DFT results

With MGGAC, we obtain for the neutral point defect V_Al (11-fold site) in Al5Mn2 (R-3m) (28-atom supercell) (remark: doubtful) a spin polarization near the Fermi level of -52.42 %, a net spin magnetic moment per cell of 18.43 μB and a highest spin moment of any atom of 2.840 μB.
Calculations on La2Ni3PdAu3 (Cm) with WC (remark: doubtful: it includes the strain energy of another functional's geometry) yield an energy of mixing ΔE_mix (reference states: La2Ni3Pd4 and La2Ni3Au4, both in space group Fmmm) of -8.948 meV/atom.
Calculations on CoGaNiTi (F-43m) with DFT-PBEsol yield a density of states within about 0.2 eV of the Fermi energy of 0.924 states/eV per atom, a Fermi velocity averaged over the Fermi surface of 2.505 10⁵ m/s, a spin polarization near the Fermi level of -4.00 %, a G_Hill of 54.79 GPa, a Hill Young's modulus E_H of 150.3 GPa and a C11 of 219.0 GPa.
With DFT-r2SCAN, we obtain for the (100) surface of CrCo3 (I4/mmm) (5.2 Å film) a computed band gap of 0.00 eV.
With DFT-HSE06, we obtain for the point defect Pb_Ga in AlGaLa (P63/mmc) (on 1 of 8 sublattice sites) a substitution energy E_sub of 0.33 eV.
Calculations on the neutral point defect V_Sn in InNi3Sn2 (P6/mmm) (pure-element reservoirs, 36-atom supercell) with DFT-r2SCAN yield a formation energy E_f of 2.10 eV.
Calculations on a neutral Te vacancy (site 8 of 8) in Ti2Pd3Te8Se2 (P3m1) (45-atom cell) with optB88-vdW yield a density of states within about 0.4 eV of the Fermi energy of 0.597 states/eV per atom.
Calculations on AcBi2Li2Rb (C2/m) with DFT-PBEsol yield a G_Hill of 17.67 GPa, a Hill Young's modulus E_H of 42.00 GPa, a Poisson's ratio (Hill) of 0.189, a longitudinal wave speed c_L in a polycrystal of 2.701 km s⁻¹, a polycrystalline transverse sound velocity of 1.673 km s⁻¹ and an elastic Debye temperature θ_D of 171.9 K.
With r2SCAN+rVV10, we obtain for the neutral point defect V_Ir (site 1 of 2) in HfIr2Mn (Pmmm) (32-atom supercell) a density of states within about 0.4 eV of the Fermi energy of 0.331 states/eV per atom, a spin polarization near the Fermi level of -5.27 %, a net spin magnetic moment per cell of 0.689 μB and a highest spin moment of any atom of 3.940 μB.
With MS2, we obtain for a neutral W vacancy in Ta2W2Ru (I4/mmm) (25-atom cell, from the pure elements) (remark: doubtful: it includes the strain energy of another functional's geometry) a formation energy E_f of 3.57 eV.
With HISS+SOC, we obtain for Sn2GeTe2Se2 (C2/m) a volume of 27.8 Å3/atom.
With DFT-PBEsol, we obtain for the point defect Li_Ga (5-fold site) in AlGa3La2Rh4 (C222) (on 1 of 9 sublattice sites) a density of states within about 0.4 eV of the Fermi energy of 0.545 states/eV per atom.
With MS-B86bl, we obtain for the point defect K_Ba in Al2Au2BaMg (P-3m1) (on 1 of 9 sublattice sites) a density of states within about 0.4 eV of the Fermi energy of 0.399 states/eV per atom.
With DFT-PBEsol, we obtain for the point defect Cs_Rb in F6HoNaRb2 (I4/m) (on 1 of 6 sublattice sites) a lattice parameter a of 6.245 Å, a c of 8.927 Å, a mean dopant–neighbour distance over the 12 closest atoms of 3.166 Å and a change in average atomic volume of 1.089 %.
Calculations on the CCo4Ga2Mn2 (101) surface (I4/mmm) (4.2 Å thick film) with PBEsol+SOC yield a magnetic moment per atom of 1.12 μB/atom.
Calculations on the Rh4SbZn3 (100) surface (I4/mmm) (10.8 Å thick film) with PET-OMAD-S (machine-learned potential) yield an E_surf of 1.49 J m-2.
Calculations on the (110) surface of NiTaO4 (I41md) (7.0 Å film) with DFT-PBEsol (remark: doubtful: the gap is so narrow that the bands may be crossed or inverted) yield a computed band gap of 0.07 eV.
Calculations on the CaO4Sr (010) surface (C2/m) (7.1 Å thick film) with vdW-DF3-opt1 (remark: doubtful: it includes the strain energy of another functional's geometry) yield an E_surf of 0.80 J m-2.
Calculations on the point defect As_Si in delta-Al3FeSi2 (Pbcn) (on 1 of 8 sublattice sites) with HISS yield a density of states within about 0.4 eV of the Fermi energy of 0.161 states/eV per atom.
With AM05, we obtain for the InLaMg2Si (100) surface (I4mm) (8.8 Å thick film) a density of states within about 0.2 eV of the Fermi energy of 0.744 states/eV per atom.
Calculations on the (100) surface of CsRbBi2S4 (C2) (15.7 Å film) with DFT (LDA) yield an electron affinity χ of 2.84 eV.
With WC, we obtain for the Rh2Y2Zn (010) surface (C2/c) (5.3 Å thick film) (remark: doubtful: it includes the strain energy of another functional's geometry) an E_surf of 1.63 J m-2.
With GFN1-xTB (tight binding), we obtain for NbS2 (niobium disulfide) (R-3m) a density of states within about 0.4 eV of the Fermi energy of 1.001 states/eV per atom.
Calculations on Cd3O2S (Cc) with r2SCAN+rVV10 yield an effective mass of electrons of 0.08 m₀.